Simulation summary

Compound, Case, Theory, Remark, Segregation energy from a substitutional site in bulk NiSi (negative if bound) [eV]
Cu substituting for Ni at the (111) twin boundary in MnP-type NiSi, "substituting on the most compressed Ni site, one solute atom per 1.14 nm²", DFT (r2SCAN), not checked against measurements, -0.03